Relaxed structures from a DFT study of these cases:
- a Ga dangling bond (backed by three N) with added SH near the interface of Si3N4 on the polar faces of GaN
- a Ga dangling bond (backed by three N) near the interface of Si3N4 on the polar faces of GaN

They can include metastable forms and reference structures, such as a clean host or a free molecule. Learned potentials proposed many of the starting structures, and made any amorphous part.

A periodic cell (Ga75H21N146SSi50), relaxed in r2SCAN:
293
Lattice="11.4786 0 0 -0.4415 11.4701 0 -0.2932 -0.2245 23.9293" pbc="T T T"
H 7.233 10.305 0.019
N 10.16 1.233 0.445
N 0.031 6.631 0.546
N 9.185 4.405 0.69
N 1.688 0.434 0.835
N 6.995 1.968 0.794
N 3.839 2.715 0.845
N 0.761 3.569 0.842
N 6.136 4.984 0.77
N 2.17 8.857 0.819
N 10.54 9.636 0.771
N 4.303 11.093 0.786
N 3.06 5.777 0.855
N 8.306 7.356 0.922
N 5.266 8.08 0.882
N 7.417 10.405 1.006
Ga 8.739 2.502 1.248
Ga 10.135 7.842 1.339
Ga 9.233 10.972 1.304
Ga 6.53 0.276 1.441
Ga 0.405 1.68 1.354
Ga 5.693 3.174 1.403
Ga 10.95 4.879 1.418
Ga 4.754 6.264 1.404
Ga 1.786 7.03 1.352
Ga 0.843 10.183 1.371
Ga 3.374 0.903 1.451
Ga 2.585 4.089 1.46
Ga 7.849 5.563 1.458
Ga 7 8.615 1.547
Ga 3.919 9.337 1.481
N 0.359 1.742 3.329
N 8.801 2.507 3.261
N 10.969 4.835 3.335
N 1.695 7.088 3.336
N 10.11 7.846 3.3
N 0.818 10.123 3.346
N 9.224 10.938 3.283
N 6.538 0.197 3.393
N 3.478 0.948 3.4
N 5.659 3.261 3.363
N 2.575 4.004 3.4
N 7.881 5.55 3.376
N 4.819 6.317 3.371
N 3.915 9.362 3.4
N 7.007 8.612 3.451
Ga 7.019 1.997 3.945
Ga 1.685 0.45 3.973
Ga 10.093 1.236 3.976
Ga 3.905 2.736 4.016
Ga 0.805 3.513 3.982
Ga 9.215 4.268 3.976
Ga 6.107 5.032 4.007
Ga 3.029 5.81 3.968
Ga -0.047 6.604 4.006
Ga 8.357 7.336 4.006
Ga 5.236 8.081 4.042
Ga 2.126 8.858 3.999
Ga 10.532 9.646 3.956
Ga 7.462 10.426 3.991
Ga 4.349 11.156 4.041
N 1.693 0.456 5.947
N 10.094 1.222 5.938
N 7.019 1.987 5.913
N 0.812 3.515 5.933
N 9.222 4.274 5.927
N 6.123 5.035 5.946
N 3.029 5.809 5.929
N 8.351 7.342 5.946
N 2.136 8.868 5.943
N 10.529 9.643 5.913
N 7.464 10.41 5.942
N 3.91 2.745 5.969
N -0.059 6.583 5.951
N 5.237 8.089 5.974
N 4.353 11.155 5.986
Ga 6.575 0.209 6.573
Ga 3.457 0.963 6.598
Ga 0.379 1.739 6.589
Ga 8.77 2.493 6.576
Ga 5.69 3.246 6.565
Ga 2.578 4.032 6.574
Ga 10.986 4.791 6.582
Ga 7.891 5.554 6.554
Ga 4.79 6.296 6.587
Ga 1.719 7.083 6.583
Ga 10.109 7.875 6.589
Ga 7.012 8.622 6.561
Ga 3.9 9.359 6.581
Ga 0.812 10.138 6.581
Ga 9.225 10.909 6.591
N 6.575 0.195 8.536
N 8.766 2.498 8.532
N 5.697 3.241 8.513
N 2.577 4.033 8.528
N 11.002 4.791 8.534
N 7.891 5.566 8.49
N 4.795 6.28 8.532
N 1.726 7.085 8.523
N 10.116 7.898 8.537
N 7.006 8.624 8.503
N 3.899 9.334 8.514
N 0.816 10.124 8.54
N 3.465 0.962 8.565
N 0.383 1.742 8.555
N 9.229 10.908 8.553
Ga 3.92 2.789 9.138
Ga 9.217 4.305 9.121
Ga 6.141 5.021 9.149
Ga -0.043 6.601 9.136
Ga 8.344 7.352 9.113
Ga 5.244 8.072 9.128
Ga 4.357 11.102 9.109
Ga 1.676 0.426 9.176
Ga 10.093 1.228 9.179
Ga 7.004 1.979 9.177
Ga 0.844 3.517 9.228
Ga 3.022 5.805 9.202
Ga 2.142 8.856 9.204
Ga 7.462 10.388 9.166
Ga 10.554 9.669 9.263
N 9.214 4.342 11.044
N 8.356 7.376 11.026
N 1.684 0.401 11.128
N 10.075 1.242 11.122
N 3.927 2.803 11.083
N 6.158 4.983 11.096
N -0.048 6.635 11.053
N 5.264 8.033 11.051
N 7.449 10.389 11.142
N 4.338 11.038 11.05
N 7.004 1.954 11.169
N 0.847 3.523 11.232
N 3.017 5.807 11.151
N 2.143 8.837 11.152
N 10.559 9.734 11.297
Ga 3.494 0.951 11.445
Ga 6.504 0.15 11.656
Ga 8.799 2.57 11.691
Ga 10.979 4.87 11.654
Ga 7.881 5.625 11.712
Ga 4.814 6.252 11.726
Ga 10.098 7.891 11.735
Ga 7.004 8.576 11.698
Ga 0.378 1.698 11.82
Ga 5.682 3.232 11.779
Ga 1.684 7.06 11.834
Ga 3.927 9.216 11.791
Ga 9.146 10.993 11.843
Ga 2.622 4.058 11.929
Ga 0.927 10.103 11.971
H 0.277 1.446 13.357
N 8.987 2.959 13.538
N 6.108 -0.101 13.577
S 3.454 1.187 13.63
N 10.814 5.218 13.585
N 8.098 5.782 13.62
N 5.084 6.089 13.607
N 9.987 7.836 13.633
N 6.973 8.308 13.591
H 4.995 10.59 13.618
N 1.395 7.177 13.742
N 4.033 8.638 13.672
N 2.985 4.266 13.819
H 2.779 11.317 13.823
N 9.037 -0.011 13.939
N 5.617 3.165 13.877
H 0.006 4.555 14.008
N 1.551 9.86 13.963
H 6.586 3.422 14.095
Si 9.173 4.588 14.073
Si 8.384 7.431 14.147
Si 5.43 7.668 14.169
Si -0.211 6.867 14.27
Si 4.593 4.67 14.372
Si 2.467 8.377 14.438
H 0.47 2.636 14.466
H 9.348 10.96 14.472
Si 5.504 1.346 14.606
Si 8.845 1.72 14.688
Si 7.007 11.153 14.683
N 0.561 3.392 15.149
N 7.237 1.361 15.179
Si 2.187 3.905 15.288
Si 0.851 10.58 15.291
N 1.483 0.783 15.622
N 9.212 4.329 15.738
N 10.63 10.629 15.714
N 10.081 1.833 15.921
N 3.346 2.746 15.945
N 5.68 7.661 15.894
N 8.459 7.849 15.861
N 4.682 0.458 16.015
N -0.395 6.792 16.022
N 6.604 10.175 15.978
N 4.709 4.832 16.112
Si 10.619 3.456 16.17
N 2.815 8.052 16.162
Si -0.141 0.787 16.335
Si 3.001 1.175 16.37
H 9.047 5.114 16.354
N 1.949 5.256 16.407
Si 7.027 8.566 16.455
Si 9.793 7.575 16.905
Si 4.373 7.932 16.899
N 1.258 9.985 16.916
Si 4.542 3.357 17.031
Si 5.271 10.85 16.981
H 6.419 2.071 17.094
Si 3.441 5.402 17.216
Si 0.495 5.755 17.158
Si -0.384 10.177 17.333
N 11.07 4.2 17.617
Si 2.506 9.147 17.608
N 4.248 9.564 17.573
N 5.711 2.379 17.761
H 6.803 6.035 17.847
N -0.167 0.295 18.044
N 2.576 1.35 18.003
N 10.276 8.899 17.966
N 9.39 6.421 18.094
N 4.059 6.705 18.112
N 6.875 0.12 18.206
N 3.497 4.025 18.244
N 7.08 8.75 18.17
H 2.004 0.627 18.413
N 0.599 6.742 18.599
H 8.737 2.127 18.677
Si 7.92 5.978 18.802
Si 7.375 10.342 18.904
Si 2.666 2.75 18.975
N 9.638 2.193 19.144
Si 10.059 3.875 19.059
Si 5.931 1.27 19.181
N 8.349 4.413 19.342
Si 10.559 6.502 19.378
N 2.101 8.841 19.352
Si 10.348 0.67 19.455
N 8.971 10.653 19.544
Si 6.493 8.108 19.734
Si 10.103 9.281 19.671
Si 4.268 6.269 19.834
N 4.978 -0.061 19.966
N 1.28 3.026 19.986
Si 1.599 7.263 19.955
N 10.92 4.97 20.084
N 3.795 2.312 20.165
N 5.429 4.897 20.185
N 2.557 5.856 20.288
N 7.495 6.846 20.259
N 9.896 7.754 20.334
N 4.889 7.91 20.295
N 6.63 9.738 20.333
N 6.398 2.469 20.4
Si 7.113 4.035 20.45
N 2.137 0.31 20.537
Si 1.114 4.653 20.626
N -0.032 9.877 20.619
Si 1.716 10.055 20.599
Si 3.772 0.741 20.81
Si 4.895 3.367 20.78
Si 4.777 9.726 20.817
Si 1.125 1.592 21.073
H -0.39 10.691 21.135
N 10.985 0.925 21.159
Si 8.689 7.359 21.482
H 0.162 8.23 21.537
N 0.702 7.365 21.578
N 3.138 9.871 21.69
Si 7.258 10.086 21.927
N 8.359 0.28 22.157
N 7.365 4.302 22.186
N 0.768 4.829 22.333
N 8.203 8.737 22.33
N 4.519 3.641 22.436
N 9.544 6.021 22.375
N 5.529 10.142 22.417
H 7.558 0.817 22.51
N 4.079 0.938 22.486
Si 9.799 1.256 22.511
N 10.119 3.031 22.527
N 1.674 2.3 22.552
H 5.501 6.126 22.574
Si -0.167 6.237 22.657
Si 8.97 4.393 22.844
Si 5.791 4.727 22.951
Si 4.051 10.826 22.966
Si 3.428 2.406 23.054
Si 0.378 3.351 23.05
H 1.937 8.63 23.726
H 10.172 9.393 23.679
H 7.957 7.285 23.841
H 5.012 7.911 23.792

A periodic cell (Ga75H21N146SSi50), relaxed in r2SCAN:
293
Lattice="11.4786 0 0 -0.4415 11.4701 0 -0.2932 -0.2245 23.9293" pbc="T T T"
H 7.232 10.315 0.02
N 10.16 1.239 0.447
N 0.031 6.637 0.548
N 9.184 4.411 0.69
N 1.687 0.441 0.835
N 6.994 1.975 0.794
N 3.839 2.723 0.845
N 0.76 3.575 0.843
N 6.136 4.992 0.769
N 2.169 8.864 0.82
N 10.539 9.643 0.772
N 4.303 11.1 0.787
N 3.058 5.785 0.855
N 8.305 7.363 0.923
N 5.265 8.087 0.882
N 7.417 10.413 1.007
Ga 8.738 2.508 1.248
Ga 10.134 7.848 1.341
Ga 9.232 10.979 1.306
Ga 6.53 0.283 1.442
Ga 3.373 0.91 1.45
Ga 0.404 1.686 1.355
Ga 5.693 3.182 1.402
Ga 10.949 4.885 1.419
Ga 4.753 6.271 1.403
Ga 1.785 7.037 1.354
Ga 0.842 10.19 1.371
Ga 2.584 4.096 1.459
Ga 7.849 5.57 1.459
Ga 6.999 8.622 1.547
Ga 3.918 9.344 1.483
N 0.356 1.75 3.329
N 8.799 2.516 3.261
N 10.967 4.844 3.336
N 1.692 7.097 3.338
N 10.107 7.854 3.302
N 0.815 10.13 3.347
N 9.222 10.946 3.283
N 6.536 0.205 3.394
N 3.475 0.957 3.399
N 5.657 3.271 3.361
N 2.572 4.013 3.4
N 7.879 5.559 3.377
N 4.817 6.326 3.371
N 3.912 9.37 3.401
N 7.005 8.62 3.451
Ga 7.017 2.007 3.943
Ga 1.682 0.458 3.972
Ga 10.09 1.244 3.976
Ga 3.903 2.745 4.014
Ga 0.802 3.521 3.982
Ga 9.212 4.277 3.977
Ga 6.105 5.042 4.007
Ga 3.027 5.819 3.968
Ga -0.05 6.612 4.008
Ga 8.354 7.344 4.009
Ga 5.234 8.09 4.043
Ga 2.123 8.867 4
Ga 10.53 9.654 3.959
Ga 7.46 10.434 3.991
Ga 4.347 11.164 4.04
N 1.687 0.465 5.946
N 10.089 1.231 5.938
N 7.016 1.998 5.909
N 0.807 3.525 5.933
N 9.217 4.285 5.927
N 6.12 5.047 5.947
N 3.026 5.82 5.931
N 8.347 7.353 5.949
N 2.132 8.878 5.945
N 10.525 9.653 5.916
N 7.461 10.419 5.941
N 3.906 2.757 5.965
N -0.063 6.593 5.954
N 5.234 8.1 5.976
N 4.349 11.165 5.985
Ga 6.574 0.22 6.568
Ga 3.451 0.976 6.591
Ga 0.373 1.748 6.59
Ga 8.766 2.503 6.576
Ga 5.687 3.257 6.563
Ga 2.573 4.041 6.57
Ga 10.981 4.8 6.583
Ga 7.888 5.564 6.556
Ga 4.787 6.307 6.589
Ga 1.715 7.093 6.583
Ga 10.105 7.886 6.592
Ga 7.008 8.633 6.566
Ga 3.897 9.369 6.58
Ga 0.807 10.148 6.583
Ga 9.22 10.919 6.595
N 6.573 0.208 8.524
N 8.762 2.509 8.529
N 5.693 3.255 8.508
N 2.569 4.045 8.523
N 10.996 4.801 8.536
N 7.887 5.577 8.493
N 4.792 6.294 8.536
N 1.72 7.098 8.527
N 10.111 7.91 8.542
N 7.001 8.637 8.51
N 3.894 9.347 8.516
N 0.811 10.133 8.545
N 3.455 0.979 8.554
N 0.375 1.751 8.555
N 9.222 10.918 8.556
Ga 3.916 2.802 9.133
Ga 9.21 4.311 9.125
Ga 6.138 5.031 9.15
Ga -0.05 6.61 9.135
Ga 8.338 7.364 9.117
Ga 5.241 8.086 9.129
Ga 4.355 11.128 9.089
Ga 1.671 0.439 9.174
Ga 10.084 1.238 9.184
Ga 6.998 1.989 9.18
Ga 0.838 3.525 9.226
Ga 3.016 5.813 9.195
Ga 2.138 8.868 9.202
Ga 7.453 10.406 9.179
Ga 10.545 9.684 9.268
N 9.207 4.349 11.049
N 8.35 7.388 11.032
N 4.326 11.072 11.017
N 1.677 0.411 11.127
N 10.066 1.252 11.125
N 3.921 2.821 11.074
N 6.152 5.002 11.099
N 3.009 5.814 11.145
N -0.052 6.644 11.056
N 5.254 8.054 11.066
N 7.437 10.403 11.146
N 6.996 1.968 11.151
N 0.841 3.53 11.23
N 2.151 8.848 11.168
N 10.55 9.747 11.306
Ga 3.488 0.971 11.445
Ga 6.483 0.16 11.72
Ga 8.78 2.573 11.7
Ga 10.971 4.873 11.653
Ga 7.88 5.634 11.715
Ga 4.805 6.261 11.708
Ga 10.095 7.902 11.734
Ga 7.005 8.598 11.703
Ga 3.943 9.289 11.728
Ga 0.366 1.706 11.822
Ga 5.682 3.238 11.777
Ga 1.68 7.064 11.819
Ga 2.615 4.061 11.925
Ga 9.127 11.013 11.872
Ga 0.916 10.117 11.963
H 0.272 1.448 13.359
N 6.104 -0.057 13.547
S 3.432 1.224 13.624
N 8.968 2.953 13.551
N 10.809 5.208 13.586
N 8.092 5.781 13.63
N 5.008 6.124 13.605
N 10.001 7.828 13.633
N 6.988 8.289 13.593
N 1.406 7.149 13.741
N 4.058 8.702 13.737
H 3.23 -0.109 13.803
N 2.973 4.266 13.816
N 9.026 -0.004 13.938
N 5.614 3.191 13.854
H -0.004 4.538 14.008
N 1.553 9.839 13.991
H 6.582 3.437 14.085
Si 9.163 4.578 14.079
H 4.289 9.636 14.113
Si 8.403 7.425 14.154
Si 5.497 7.627 14.198
Si -0.213 6.846 14.272
Si 4.581 4.662 14.365
Si 5.522 1.298 14.549
H 0.467 2.634 14.471
Si 2.39 8.35 14.493
H 9.321 10.969 14.488
Si 6.953 11.175 14.631
Si 8.818 1.717 14.716
N 0.557 3.393 15.15
N 7.23 1.373 15.253
Si 2.182 3.902 15.289
Si 0.855 10.587 15.309
N 1.484 0.786 15.626
N 9.215 4.334 15.745
N 10.636 10.626 15.726
N 10.08 1.834 15.929
N 3.339 2.751 15.947
N 5.696 7.657 15.909
N 8.469 7.859 15.863
N 4.665 0.444 16.003
N -0.386 6.793 16.024
N 6.596 10.18 15.953
N 4.71 4.834 16.104
Si 10.617 3.454 16.175
N 2.816 8.051 16.174
Si -0.143 0.789 16.34
Si 3.01 1.174 16.368
H 9.051 5.119 16.361
N 1.951 5.259 16.408
Si 7.042 8.592 16.454
Si 9.801 7.582 16.91
Si 4.381 7.927 16.914
N 1.267 9.989 16.931
Si 4.546 3.352 17.022
Si 5.278 10.858 16.964
H 6.405 2.051 17.067
Si 3.444 5.396 17.217
Si 0.498 5.751 17.164
Si -0.378 10.182 17.345
N 11.072 4.201 17.62
Si 2.515 9.157 17.629
N 4.256 9.56 17.571
N 5.71 2.37 17.75
H 6.808 6.04 17.847
N 2.582 1.349 18.003
N 10.284 8.901 17.974
N -0.162 0.299 18.052
N 9.395 6.425 18.096
N 4.061 6.7 18.113
N 6.875 0.118 18.204
N 3.505 4.023 18.243
N 7.089 8.759 18.169
H 2.014 0.625 18.415
N 0.604 6.744 18.602
H 8.75 2.128 18.655
Si 7.924 5.983 18.803
Si 7.377 10.349 18.905
Si 2.668 2.75 18.972
N 9.638 2.196 19.147
Si 10.061 3.877 19.063
Si 5.934 1.272 19.171
N 8.353 4.418 19.343
Si 10.563 6.506 19.381
N 2.107 8.844 19.363
Si 10.35 0.674 19.46
N 8.974 10.657 19.548
Si 6.497 8.115 19.733
Si 10.105 9.285 19.678
Si 4.273 6.27 19.837
N 4.978 -0.058 19.966
N 1.282 3.028 19.985
Si 1.603 7.264 19.961
N 10.922 4.973 20.086
N 3.792 2.317 20.168
N 5.432 4.901 20.186
N 2.562 5.857 20.291
N 7.498 6.852 20.258
N 9.9 7.756 20.339
N 4.891 7.914 20.291
N 6.632 9.743 20.333
N 6.398 2.471 20.393
Si 7.115 4.035 20.448
N 2.139 0.313 20.541
Si 1.117 4.654 20.628
N -0.029 9.88 20.628
Si 1.718 10.059 20.609
Si 3.774 0.746 20.81
Si 4.897 3.37 20.778
Si 4.78 9.733 20.817
Si 1.128 1.596 21.074
H -0.388 10.696 21.14
N 10.987 0.93 21.162
Si 8.69 7.363 21.483
H 0.166 8.233 21.54
N 0.705 7.368 21.581
N 3.141 9.873 21.695
Si 7.26 10.091 21.928
N 8.361 0.284 22.157
N 7.366 4.303 22.184
N 0.769 4.833 22.335
N 8.204 8.741 22.331
N 4.522 3.645 22.435
N 9.544 6.024 22.376
N 5.532 10.147 22.419
H 7.558 0.823 22.504
N 4.081 0.942 22.487
Si 9.799 1.26 22.512
N 10.119 3.035 22.528
N 1.675 2.305 22.552
H 5.504 6.131 22.571
Si -0.166 6.24 22.659
Si 8.97 4.396 22.844
Si 5.792 4.732 22.949
Si 4.054 10.831 22.968
Si 3.43 2.411 23.053
Si 0.378 3.355 23.051
H 1.936 8.636 23.727
H 10.17 9.399 23.68
H 7.957 7.291 23.841
H 5.011 7.919 23.792

A periodic cell (Ga75H21N146SSi50, charge +1, net moment 1 μB), relaxed in r2SCAN:
293
Lattice="11.4786 0 0 -0.4415 11.4701 0 -0.2932 -0.2245 23.9293" pbc="T T T"
H 7.226 10.31 0.021
N 10.157 1.236 0.446
N 0.03 6.634 0.544
N 9.18 4.408 0.688
N 1.684 0.439 0.832
N 6.99 1.972 0.79
N 3.837 2.72 0.844
N 0.759 3.571 0.84
N 6.132 4.989 0.769
N 2.166 8.863 0.821
N 10.537 9.64 0.773
N 4.3 11.1 0.785
N 3.056 5.782 0.852
N 8.303 7.36 0.923
N 5.263 8.085 0.884
N 7.413 10.41 1.008
Ga 8.734 2.506 1.252
Ga 10.132 7.847 1.342
Ga 9.229 10.974 1.308
Ga 6.528 0.282 1.446
Ga 0.402 1.683 1.358
Ga 5.691 3.178 1.407
Ga 10.947 4.881 1.419
Ga 4.749 6.271 1.407
Ga 1.784 7.036 1.356
Ga 0.839 10.188 1.373
Ga 3.368 0.907 1.454
Ga 2.582 4.095 1.461
Ga 7.847 5.568 1.461
Ga 3.916 9.343 1.484
Ga 6.996 8.619 1.551
N 0.354 1.747 3.331
N 8.795 2.513 3.262
N 10.964 4.841 3.335
N 1.69 7.094 3.339
N 10.105 7.852 3.302
N 0.813 10.129 3.349
N 9.218 10.943 3.284
N 6.532 0.204 3.396
N 3.471 0.955 3.402
N 5.654 3.268 3.364
N 2.569 4.011 3.401
N 7.875 5.556 3.378
N 4.813 6.324 3.374
N 3.909 9.369 3.402
N 7.002 8.617 3.454
Ga 7.013 2.004 3.946
Ga 1.679 0.456 3.974
Ga 10.087 1.242 3.977
Ga 3.9 2.743 4.016
Ga 0.799 3.519 3.982
Ga 9.209 4.274 3.977
Ga 6.101 5.04 4.009
Ga 3.023 5.817 3.971
Ga -0.053 6.61 4.007
Ga 8.351 7.342 4.008
Ga 5.23 8.088 4.045
Ga 2.12 8.865 4.001
Ga 10.527 9.652 3.958
Ga 7.456 10.431 3.992
Ga 4.343 11.162 4.042
N 1.684 0.463 5.95
N 10.086 1.229 5.939
N 7.011 1.996 5.914
N 0.804 3.523 5.936
N 9.214 4.282 5.928
N 3.022 5.817 5.935
N 8.343 7.351 5.949
N 2.129 8.876 5.949
N 10.522 9.651 5.917
N 7.457 10.417 5.943
N 3.903 2.755 5.969
N 6.116 5.045 5.95
N -0.067 6.59 5.955
N 5.23 8.098 5.979
N 4.345 11.164 5.989
Ga 6.569 0.217 6.569
Ga 3.447 0.973 6.592
Ga 0.369 1.746 6.589
Ga 8.763 2.501 6.574
Ga 5.683 3.255 6.564
Ga 2.57 4.039 6.57
Ga 10.977 4.798 6.581
Ga 7.885 5.562 6.554
Ga 4.783 6.306 6.588
Ga 1.711 7.091 6.582
Ga 10.101 7.883 6.588
Ga 7.005 8.631 6.563
Ga 3.893 9.368 6.581
Ga 0.804 10.146 6.582
Ga 9.216 10.917 6.592
N 6.566 0.205 8.529
N 8.758 2.506 8.53
N 5.688 3.252 8.514
N 2.566 4.041 8.53
N 10.992 4.799 8.538
N 7.883 5.575 8.494
N 4.786 6.292 8.541
N 1.717 7.094 8.53
N 10.107 7.907 8.541
N 6.997 8.634 8.51
N 3.891 9.348 8.522
N 0.808 10.133 8.549
N 3.45 0.977 8.563
N 0.372 1.749 8.559
N 9.218 10.917 8.556
Ga 3.912 2.799 9.13
Ga 9.205 4.308 9.12
Ga 6.135 5.03 9.144
Ga -0.055 6.608 9.13
Ga 8.334 7.362 9.112
Ga 5.238 8.085 9.124
Ga 4.349 11.128 9.093
Ga 1.666 0.438 9.174
Ga 10.08 1.236 9.18
Ga 6.996 1.986 9.174
Ga 0.832 3.523 9.222
Ga 3.011 5.811 9.192
Ga 2.133 8.866 9.197
Ga 7.45 10.403 9.172
Ga 10.54 9.68 9.26
N 9.201 4.346 11.048
N 8.346 7.385 11.031
N 4.313 11.077 11.033
N 1.672 0.412 11.14
N 10.064 1.25 11.125
N 3.918 2.816 11.087
N 6.147 5.001 11.1
N -0.057 6.643 11.055
N 5.249 8.054 11.067
N 7.434 10.4 11.143
N 6.994 1.963 11.152
N 0.837 3.53 11.236
N 3.005 5.809 11.155
N 2.146 8.844 11.168
N 10.547 9.744 11.303
Ga 3.475 0.974 11.445
Ga 10.963 4.874 11.645
Ga 6.484 0.155 11.712
Ga 8.778 2.571 11.694
Ga 7.878 5.633 11.709
Ga 4.804 6.262 11.698
Ga 10.089 7.901 11.728
Ga 7.003 8.597 11.697
Ga 3.936 9.285 11.723
Ga 0.356 1.707 11.822
Ga 5.686 3.237 11.763
Ga 1.672 7.063 11.814
Ga 2.611 4.055 11.908
Ga 9.125 11.008 11.858
Ga 0.908 10.112 11.952
H 0.271 1.468 13.364
N 6.114 -0.065 13.544
N 8.961 2.95 13.55
N 10.793 5.21 13.581
N 8.079 5.781 13.63
N 4.999 6.125 13.604
N 9.996 7.828 13.63
N 6.985 8.293 13.592
S 3.442 1.226 13.662
N 1.406 7.133 13.745
N 4.054 8.696 13.738
H 3.243 -0.113 13.818
N 2.995 4.233 13.841
N 9.032 -0.011 13.934
N 5.625 3.185 13.868
H -0.022 4.539 13.995
N 1.554 9.831 13.99
H 6.597 3.431 14.083
Si 9.15 4.577 14.077
H 4.285 9.631 14.11
Si 8.399 7.425 14.151
Si 5.495 7.631 14.195
Si -0.223 6.844 14.268
Si 4.61 4.661 14.363
Si 5.562 1.291 14.539
H 0.46 2.65 14.458
Si 2.389 8.342 14.492
H 9.329 10.961 14.478
Si 6.965 11.156 14.625
Si 8.825 1.708 14.706
N 0.542 3.405 15.146
N 7.24 1.361 15.254
Si 2.139 3.953 15.292
Si 0.848 10.572 15.304
N 1.486 0.777 15.623
N 9.2 4.333 15.745
N 10.633 10.624 15.727
N 10.081 1.833 15.924
N 5.694 7.65 15.907
N 8.467 7.855 15.862
N 4.681 0.469 16.004
N 3.284 2.782 15.998
N -0.392 6.793 16.021
N 6.596 10.174 15.954
N 4.727 4.825 16.101
Si 10.601 3.458 16.175
N 2.815 8.041 16.177
Si -0.151 0.783 16.338
Si 3.02 1.142 16.339
H 9.038 5.121 16.358
N 1.947 5.278 16.413
Si 7.041 8.584 16.455
Si 9.796 7.58 16.911
Si 4.383 7.932 16.91
N 1.265 9.984 16.925
Si 4.6 3.367 17.032
Si 5.292 10.859 16.971
H 6.437 2.047 17.069
Si 3.448 5.41 17.206
Si 0.482 5.76 17.169
Si -0.378 10.177 17.346
N 11.073 4.201 17.616
Si 2.512 9.154 17.629
N 4.252 9.568 17.556
N 5.733 2.364 17.744
H 6.809 6.034 17.842
N 2.578 1.343 17.978
N 10.281 8.899 17.973
N -0.148 0.3 18.052
N 9.395 6.422 18.097
N 4.072 6.696 18.109
N 6.881 0.116 18.205
N 3.498 3.998 18.201
N 7.085 8.755 18.169
H 1.869 0.688 18.291
N 0.597 6.746 18.602
H 8.752 2.121 18.65
Si 7.923 5.978 18.802
Si 7.381 10.342 18.908
Si 2.664 2.729 18.973
N 9.642 2.192 19.137
Si 10.059 3.874 19.061
Si 5.94 1.261 19.184
N 8.353 4.411 19.337
Si 10.559 6.503 19.387
N 2.109 8.838 19.355
Si 10.351 0.672 19.465
N 8.978 10.655 19.542
Si 6.5 8.11 19.737
Si 10.105 9.281 19.679
Si 4.275 6.275 19.841
N 4.982 -0.064 19.96
N 1.287 3.021 19.975
Si 1.6 7.26 19.957
N 3.815 2.306 20.137
N 10.924 4.967 20.081
N 5.42 4.888 20.156
N 2.562 5.846 20.268
N 7.495 6.842 20.258
N 9.895 7.755 20.34
N 4.891 7.912 20.29
N 6.635 9.739 20.334
N 6.404 2.467 20.391
Si 7.123 4.029 20.448
N 2.141 0.316 20.517
Si 1.114 4.647 20.626
N -0.025 9.877 20.621
Si 1.719 10.059 20.598
Si 3.775 0.737 20.803
Si 4.902 3.361 20.78
Si 4.782 9.731 20.82
Si 1.126 1.587 21.075
H -0.385 10.688 21.141
N 10.987 0.925 21.16
Si 8.688 7.356 21.488
H 0.175 8.228 21.535
N 0.708 7.358 21.57
N 3.14 9.88 21.684
Si 7.26 10.087 21.933
N 8.36 0.28 22.156
N 7.361 4.303 22.18
N 0.771 4.827 22.33
N 8.2 8.735 22.33
N 4.518 3.641 22.428
N 9.545 6.017 22.37
N 5.528 10.146 22.416
H 7.56 0.814 22.52
N 4.08 0.944 22.476
Si 9.797 1.256 22.52
N 1.676 2.303 22.545
N 10.118 3.031 22.523
H 5.494 6.12 22.558
Si -0.165 6.235 22.66
Si 8.968 4.392 22.846
Si 5.788 4.727 22.956
Si 4.052 10.833 22.969
Si 3.427 2.408 23.056
Si 0.376 3.35 23.051
H 1.934 8.635 23.729
H 10.171 9.398 23.681
H 7.952 7.29 23.843
H 5.008 7.916 23.794
